* Mg2ZnN2 in I4/mmm, (110) surface, 13.3 Å film: HSE03 calculated bandgap 1.60 eV
* Ca1 Co5 in P6/mmm, calcium-site lanthanum, 1 out of 6: r²SCAN lattice constant a 5.052 Å, unit cell dimension c 3.851 Å, average distance from the dopant site to its 18 nearest neighbors 3.128 Å, relative variation of the volume per atom 0.864 %
* Ag3SbF12 in P-1, neutral Ag vacancy (2-fold site), 32-atom cell, from the pure elements: SevenNet-0 (machine-learned potential) formation enthalpy 3.34 eV
* MoO2Cl2, N substituting for O (site 2 of 2) in a sheet, 12.5% N: GGA-PBEsol electron affinity 7.45 eV
* As2 Sb4 Se3 Te1 in Cm: HSE06+D3(BJ) (remark: doubtful: it includes the strain energy of another functional's geometry) heat of formation -0.13 eV atom⁻¹
* Pt1 Ta1 in P4/mmm, (1 1 0) surface, 9.9 Å thick film: r²SCAN+SOC specific surface energy 2.74 J/m2
* Ba2 O6 Re1 Sr1 in C2/m, (0 1 0) surface, 8.9 Å thick film: HSE calculated bandgap 0.00 eV
* Al5 Co6 Ta1 in Cmmm, neutral aluminum-site vacancy (site 3 of 3), 36 atoms per supercell: GGA-PBEsol mean outward relaxation of the nearest neighbours around the defect -0.002 Å, largest displacement of a host atom 0.039 Å
* Ba2 Cd1 Sb2 in Cmc2₁, (1 0 0) surface, 7.3 Å thick film: HSEsol electron affinity 3.02 eV
* Mn1 S6 Sc3 in R3, scandium-site zirconium (site 1 of 3), 1 out of 9: SevenNet-0 (machine-learned potential) substitution energy 0.26 eV
* Bi8 Pd3 Pt1 in R-3: PET-OMAD-S (machine-learned potential) volume per atom 25.2 Å3/atom
* Pb4CdS3Se2 in R3m, (11-20) surface, 4.2 Å film: EV93 electron affinity 2.57 eV
* As2 Ba1 Ir1 Ni1 in I-4m2, (1 0 0) surface, 4.0 Å thick film: HSE calculated bandgap 0.00 eV
* V2MoCr in Fm-3m, (110) surface, 6.3 Å film: HSE (remark: doubtful: it includes the strain energy of another functional's geometry) specific surface energy 3.21 J/m2
* trinickel silicide in Pm-3m, nickel-site palladium, 1 out of 24: GGA-PBEsol substitution energy 0.43 eV
* Al1 Co2 Zr2 in Immm, neutral zirconium-site vacancy, 30-site supercell, all Δμ = 0 relative to the elemental phases: BEEF-vdW (remark: doubtful: it includes the strain energy of another functional's geometry) formation enthalpy 3.24 eV
* Hf3 N2 O3 in Cm, nitrogen-site selenium (site 1 of 4), 1 out of 8: r²SCAN (remark: doubtful: a label or description may not fit the structure that was computed) average distance from the dopant site to its 4 nearest neighbors 2.754 Å
* As1 Fr1 Na2 S4 in I-42m, (1 0 0) surface, 10.8 Å thick film: HISS calculated bandgap 3.75 eV
* Mg1 Ni5 Te6 in P-31m: GGA-PBEsol bulk modulus 99 GPa
* As1 Bi3 Se3 in P2₁/m, selenium-site chlorine (site 1 of 3), 1 out of 12: GGA-PBEsol (remark: doubtful: the cells may differ in a second way, such as a distortion that only some of them made, so their differences needn't come from the stated change) calculated largest Eg near the Fermi energy 0.299 eV, calculated HOMO-LUMO energy gap ΔEHL 0.000 eV
* Cu3 Ni4 Ti1 in I4/mmm, (1 0 0) surface, 3.6 Å thick film: HSE calculated bandgap 0.00 eV
* Au3 In1 Sb2 in I4/mmm, (1 1 0) surface, 5.6 Å thick film: GGA-PBEsol density of states N(E) averaged over approximately EF ± 0.2 eV 0.628 states/eV per atom
* Al1 Au1 S2 in C2/c, (0 0 1) surface, 11.7 Å thick film: rev-vdW-DF2 (remark: doubtful: it includes the strain energy of another functional's geometry) specific surface energy 0.51 J/m2
* K6MnTe4 in P63mc, Ga substituting for Mn, 1 in 4: PBEsol+DMFT maximum dynamically screened moment of a d shell in the paramagnetic state 4.818 Bohr magnetons, maximum equal-time d-shell moment 4.837 Bohr magnetons